Computed values

According to DFT (PBEsol), the band of the bend of OH bonded to Hf (one mode per cell) at the reacting site before the step O-H* + InMe3 → O-InMe2* + CH4 on hydroxylated (-111) face of monoclinic-phase HfO2 with singly coordinated OH at 2.3 nm⁻² and bridging OH at 2.3 nm⁻² (1.3 nm² cell) (remark: not checked against measurements; rough, from few k-points) has an infrared intensity (per cell, summed over both in-plane directions) of 86 km/mol.
At the rev-vdW-DF2 level, the band of the bend of OH bonded to Si (mixed with the bend of OH bonded to Ge; the highest in wavenumber of 3 such; one mode per cell) at the reacting site before the step Ge-O-H* + Hf(NMe2)4 → Ge-O-Hf(NMe2)3* + HNMe2 (earlier: GeCl4 binds at O-H and loses Cl as HCl, then H2O replaces the grafted group's Cl with OH, releasing HCl (three times)) on α-cristobalite SiO2(101) with 4.9 single silanols per nm² (1.6 nm² cell) (remark: not checked against measurements) shows an infrared intensity (per cell, field normal to the surface) of 14 km/mol.
According to DFT (PBEsol), the band of the antisymmetric N-H stretch of weakly hydrogen-bonded NH2 bonded to Hf and Si (one mode per cell) at the reacting site before the step N-Hf(NH2)(NMe2)2* + NH3 → N-Hf(NH2)2(NMe2)* + HNMe2 (earlier: Hf(NMe2)4 binds at N-H and loses NMe2 as HNMe2, then NH3 replaces the grafted group's NMe2 with NH2, releasing HNMe2) on β-Si3N4(0001) with NH2 and NH coverages of 6.0 and 6.0 nm⁻² (1.5 nm² cell) (remark: not checked against measurements; rough, from few k-points) has an infrared intensity (per cell, summed over both in-plane directions) of 36 km/mol.
According to r²SCAN+rVV10, the band of the bend of OH bonded to Ga and In (the lower in wavenumber of 2 such; one mode per cell) at the reacting site before the step O-H* + Si2Cl6 → O-Si(SiCl3)Cl2* + HCl (SiCl3 = trichlorosilyl) on amorphous InGaZnO4 slab bearing 6.9 OH per square nanometer of surface (1.2 nm² cell) (remark: not checked against measurements; one small patch, and a learned potential made the glass; less sure, as it couples to atoms that were held) has an infrared intensity (per cell, field normal to the surface) of 17 km/mol.
According to r²SCAN+rVV10, the band of the wag of AsH2 bonded to Ge (one mode per cell) at the reacting site after the step AsH3(g) → AsH2* + H* (at the two atoms of one dimer (bare Ge and bare Ge)) on clean (2 × 1) Ge(001) surface (2.6 nm² cell) (remark: not checked against measurements; the product may have lower forms) has an infrared intensity (per cell, field normal to the surface) of 4.0 km/mol.
According to rev-vdW-DF2, the band of the scissor of SnH2 bonded to Ge (one mode per cell) at the reacting site after the step SnH4(g) → SnH3* + H* (at neighbouring atoms of two dimers in one row (bare Si and bare Ge)) on clean (2 × 1) Si(001) surface (2.4 nm² cell) (remark: not checked against measurements; the product may have lower forms) has an infrared intensity (per cell, field normal to the surface) of 58 km/mol.
According to r²SCAN+rVV10, the band of the symmetric C-H stretch of CH3 bonded to three Ru (2 modes per cell) at the reacting site before the step AlMe2* → AlMe* + Me* (earlier: AlMe3 monomer dissociates at its bond to Me) on bare ruthenium (0001) substrate (1.0 nm² cell) (remark: not checked against measurements; one Me had left the Al atom beforehand, which the equation doesn't show; other bonds also changed, which the equation doesn't show) has an infrared intensity (per cell, field normal to the surface) of 0.4 km/mol.
According to r²SCAN+rVV10, the band of the skeletal bend at CH bonded to two C and Ru (mixed with the antisymmetric Ru-C stretch of CH bonded to two C and Ru; skeletal bend at C bonded to two C, Ir and Ru; the lower in wavenumber of 2 such; 4 modes per cell) at the reacting site after the step RuCp2 → C10H9Ru* + H* (RuCp2 dissociates at a C-H bond of a ring) on Ir(111) covered by a quarter monolayer of fcc-hollow O in a (2×2) structure (1.0 nm² cell) (remark: not checked against measurements; the product may have lower forms) has an infrared intensity (per cell, field normal to the surface) of 3.2 km/mol.